{"formula": "ZnBeSe2", "sg": "P-4m2", "xc": "DFT (r2SCAN)", "total magnetic moment per atom [μB/atom]": 0.00}
{"formula": "Ba4Hf3TiO12", "sg": "P4/mmm", "xc": "hybrid DFT (HSE06)", "total magnetic moment per atom [μB/atom]": 0.00}
{"formula": "La3CuGeSe7", "sg": "P63", "xc": "r2SCAN+rVV10", "total magnetic moment per atom [μB/atom]": 0.00}
{"formula": "Sc4Al2O", "sg": "I4/mmm", "xc": "DFT (r2SCAN)", "total magnetic moment per atom [μB/atom]": 0.00}
{"formula": "Ca2FeO4", "sg": "Cmce", "xc": "DFT (r2SCAN)", "remark": "the magnetic order is undecided", "total magnetic moment per atom [μB/atom]": 0.53}
{"formula": "Er4SiTe3", "sg": "Cmmm", "xc": "r2SCAN+rVV10", "remark": "4f moments left out", "total magnetic moment per atom [μB/atom]": 0.00}
{"formula": "KAlTe2", "sg": "I4/mcm", "xc": "r2SCAN+rVV10", "total magnetic moment per atom [μB/atom]": 0.00}
{"formula": "SrAl2S4", "sg": "Fddd", "xc": "r2SCANh", "total magnetic moment per atom [μB/atom]": 0.00}
{"formula": "Ba4Pb3BiO12", "sg": "P2/m", "xc": "DFT (r2SCAN)", "total magnetic moment per atom [μB/atom]": 0.00}
{"formula": "K2SrAu4", "sg": "R-3m", "xc": "r2SCAN+rVV10", "total magnetic moment per atom [μB/atom]": 0.00}
{"formula": "TaMo3", "sg": "Fm-3m", "xc": "DFT (r2SCAN)", "total magnetic moment per atom [μB/atom]": 0.00}
{"formula": "FeGeSbO6", "sg": "P42nm", "xc": "r2SCAN+U", "total magnetic moment per atom [μB/atom]": 0.00}
{"formula": "schafarzikite-type NiSb2O4", "xc": "r2SCAN+U", "total magnetic moment per atom [μB/atom]": 0.00}
{"formula": "U2Ir3Ga", "sg": "P63/mmc", "xc": "DFT (r2SCAN)", "total magnetic moment per atom [μB/atom]": 0.65}
{"formula": "HfAu", "sg": "P4/nmm", "xc": "DFT (PBEsol)", "total magnetic moment per atom [μB/atom]": 0.00}
{"formula": "CuNbO3F", "sg": "P-1", "xc": "r2SCAN+U+rVV10", "total magnetic moment per atom [μB/atom]": 0.00}
{"formula": "BiMoAsO6", "sg": "C2", "xc": "hybrid DFT (HSE06)", "total magnetic moment per atom [μB/atom]": 0.00}
{"formula": "ZnAl2GeN4", "sg": "Pmn21", "xc": "hybrid DFT (HSE06)", "total magnetic moment per atom [μB/atom]": 0.00}
{"formula": "Sc4Ru3Ga", "sg": "R-3m", "xc": "DFT (r2SCAN)", "total magnetic moment per atom [μB/atom]": 0.00}
{"formula": "Sr3MgTa2O9", "sg": "P-3m1", "xc": "r2SCAN+rVV10", "total magnetic moment per atom [μB/atom]": 0.00}
{"formula": "delafossite AgGaO2", "sg": "R-3m", "xc": "r2SCANh", "total magnetic moment per atom [μB/atom]": 0.00}
{"formula": "NbVInC", "sg": "P63mc", "xc": "DFT (r2SCAN)", "total magnetic moment per atom [μB/atom]": 0.00}
{"formula": "V2O5", "sg": "C2/m", "xc": "r2SCAN+D4", "total magnetic moment per atom [μB/atom]": 0.00}
{"formula": "LuPdIn", "sg": "P-62m", "xc": "DFT (r2SCAN)", "total magnetic moment per atom [μB/atom]": 0.00}